First-principles data

* C14H16CdN2O6 (P21/c): r2SCAN+rVV10 mean Bader charge (N) -1.34 e, mean Bader charge (H) 0.22 e, mean Bader charge (Cd) 1.37 e, mean Bader charge (C) 0.39 e, mean Bader charge (O) -1.27 e
* HoCoSi2 (Cmcm, no. 63): DFT (r2SCAN) absorption of a small sphere in water (400 to 700 nm) 17 μm²/μm³, absorption of a small sphere in water (700 to 1350 nm) 7.9 μm²/μm³
* HoYNBr3 (C2/m, no. 12): r2SCAN+rVV10 mean Bader basin volume (Ho) 15.2 Å³, mean Bader basin volume (Y) 14.5 Å³, mean Bader basin volume (N) 17.5 Å³, mean Bader basin volume (Br) 34.5 Å³
* K3Nb2S11 (C2/c, no. 15): r2SCAN+rVV10 electron effective mass 6.30 electron masses
* PbZrO4 (I41/a): DFT (r2SCAN) hole mass (in the ab plane) 3.8 m_e, hole mass (along c) 4.5 m_e
* Mg2HfRh3 (P-3m1, no. 164): DFT (r2SCAN) electrons per atom (filled shells, Hf 5d) 2.9, band centre from the Fermi level (filled shells, Hf 5d) -2.99 eV, electrons per atom (filled shells, Rh 4d) 8.6, band centre from the Fermi level (filled shells, Rh 4d) -2.42 eV
* Ca4BiAsN (I4mm, no. 107): r2SCAN+rVV10 volume 25 Å³ per atom
* Lu2Ge2O7 (P-1, no. 2): DFT (r2SCAN) mean Bader basin volume (Lu) 12.1 Å³, mean Bader basin volume (Ge) 7.4 Å³, mean Bader basin volume (O) 13.7 Å³
* CaCu2GeSi (I4mm, no. 107): DFT (r2SCAN) nearest neighbours (Cu–Si) 2.37 Å, nearest neighbours (Ge–Si) 2.43 Å, nearest neighbours (Ca–Ge) 3.11 Å
* La2CoN3 (Immm, no. 71): DFT (r2SCAN) site moments (Co) 1.53 μB
* YIr4Zn8 (I4/mmm, no. 139): DFT (r2SCAN) unscreened plasma energy of free electrons 4.98 eV, least unscreened plasma energy over polarisations 4.21 eV, lowest plasmon 14.92 eV, plasmonic quality −ε1/ε2 at 633 nm 0.57, sunlight absorbed by an opaque piece 37 %, daylight through a 10 nm film 46 %
* RbKSe3 (Cmc21, no. 36): r2SCAN+rVV10 shifted to the HSE06 gap calculated onset above band gap 0.13 eV, onset of direct absorption at 10 per μm 2.11 eV, direct absorption at 589 nm 9.9 per μm, efficiency of an ideal solar cell 0.5 μm thick by direct absorption 25.3 %
* BaAg2GaSe4 (I222, no. 23): r2SCAN+rVV10 elastic constant (C11) 102 GPa, elastic constant (C12) 52.0 GPa, elastic constant (C13) 31.3 GPa, elastic constant (C22) 81.6 GPa, elastic constant (C23) 28.0 GPa, elastic constant (C33) 58.5 GPa
* Ti6IrHg (Pm-3): DFT (r2SCAN) field gradient Vzz (Ti) -4.48 ×10²¹ V/m², field gradient's asymmetry (Ti) 0.82, quadrupole coupling size (Ti) 26.8 MHz, highest NQR line (Ti) 5.32 MHz
* KMnClF2 (P4/mmm, no. 123): r2SCAN+U calculated least direct gap 4.48 eV
* Rb5TlS4 (Pmmn, no. 59): r2SCAN+rVV10 mean Bader basin volume (Rb) 30.4 Å³, mean Bader basin volume (Tl) 25.9 Å³, mean Bader basin volume (S) 41.3 Å³
* YIrPtSi2 (P4/nmm, no. 129): DFT (r2SCAN) reflectance (450 nm) 44 %, reflectance (550 nm) 48 %, reflectance (633 nm) 46 %, reflectance (650 nm) 46 %
* C4H6MnO5 (Pna21, no. 33): r2SCAN+U+rVV10 mean spins with what they induce (Mn) 5 μB
* Ce3Co11B4 (P6/mmm, no. 191): DFT (r2SCAN) electrons per atom (filled shells, Ce 5d) 2.6, band centre from the Fermi level (filled shells, Ce 5d) -3.07 eV, electrons per atom (filled shells, Ce 4f) 1.1, band centre from the Fermi level (filled shells, Ce 4f) -0.99 eV, electrons per atom (filled shells, Co 3d) 7.8, band centre from the Fermi level (filled shells, Co 3d) -2.41 eV
* Sc4SnN3 (P63/mmc): hybrid DFT (HSE06) calculated band gap with spin-orbit coupling 0.00 eV
* Ti4WRh3 (P4/mmm, no. 123): DFT (r2SCAN) unscreened plasma energy of free electrons 4.18 eV, least unscreened plasma energy over polarisations 2.66 eV, lowest plasmon 12.03 eV, plasmonic quality −ε1/ε2 at 633 nm 0.04, sunlight absorbed by an opaque piece 40 %, daylight through a 10 nm film 21 %
* ZrO2 (Pbca, no. 61): DFT (r2SCAN) bulk modulus 181 GPa; vs experimental value: bulk modulus = 290 GPa (OI)
* YNiIn4 (Cmcm, no. 63): DFT (r2SCAN) mean Bader basin volume (Y) 17.8 Å³, mean Bader basin volume (Ni) 16.6 Å³, mean Bader basin volume (In) 24.0 Å³
* CuInHfTe3 (P21/m, no. 11): hybrid DFT (HSE06) calculated band gap 0.4 eV